Simulation summary

[r2SCAN+U] TlPbNpBr6 [P-31c]: volume = 39.9 A^3/atom
[r2SCAN] MnNi2Ga3 intermetallic [P4/mmm, tetragonal]: J_s = 0.49 T, spin polarization at the Fermi level = 3 %